DFT results

compound & system & theory & remark & stable charge across the gap of Si [e] \\
\hline
near-interfacial N_Si defect with H incorporated in Si₄O₅N₂-on-Si(001) & 2.1 Å into the Si from interface 1 & TASK & one site in one model; shallow levels aren't counted; the passivant doesn't stay bonded at the defect; includes a wider rearrangement of the stack & 0.00 \\
near-interface O interstitial in SiO₂/Si(001) & 7.0 Å into the Si from interface 1, bonded to 2 Si at charge 0 & DFT (r2SCAN) & one site in one model; shallow levels aren't counted & 0.00 \\
O vacancy near the interface of HfO2/SiO2 on Si(001) (model 2) & 1.0 Å into the amorphous SiO2 from interface 1, the upper (001) face of Si against SiO2 & hybrid DFT (HSE06) & one site in one model; shallow levels aren't counted & 0.00 \\
interstitial O near the interface of Hf0.5Zr0.5O2/SiO2 on Si(001) & 2.6 Å into the amorphous SiO2 from interface 4, the lower (001) face of Si against SiO2, bonded to 1 O + 1 Si at charge 0 & DFT (r2SCAN) & one site in one model; shallow levels aren't counted & 0.00 \\
near-interfacial In_Si defect with H incorporated in Si₃N₄-on-Si(001) & 3.9 Å into the Si from interface 1 & hybrid DFT (HSE06) & one site in one model; shallow levels aren't counted & 0.00 \\
Si₂N₂O/Si(001) interface & Si dangling bond (backed by three Si, a centre of the Pb family) with P in place of the Si near the interface, 0.9 Å into the Si from interface 1 & DFT (r2SCAN) & one site in one model; shallow levels aren't counted & 0.00 \\